According to hybrid DFT (HSE06), tetragonal Ti5MoRu4 in P4/mmm, no. 123 has a lowest q = 0 optical phonon frequency ν_opt (minus sign if imaginary) of 67.68 1/cm.
According to DFT (r2SCAN), BeCuGaSe3 in Cc (+1% biaxial strain in the (001) plane, other dimensions held) has an electron band mass of 0.15 m_0.
According to DFT (r2SCAN), Co5Ga6 in Immm (+2% uniaxial strain along [100]) has a cell length a of 4.096 Å, a unit-cell parameter b of 5.537 Å, a cell length c of 12.00 Å, a density of 8.698 g cm⁻³, a ⟨dNN⟩ of 2.428 Å and a smallest first-neighbour distance of gallium of 2.412 Å.
At the DFT (r2SCAN) level, monoclinic TaMoRu2Ni2Si6 in Cm, no. 8 (+3% strain along [001], no Poisson relaxation) shows a ⟨dNN⟩ of 2.439 Å, a smallest first-neighbour distance of ruthenium of 2.448 Å and a longest center-to-vertex distance in the Ru coordination polyhedron of 2.538 Å.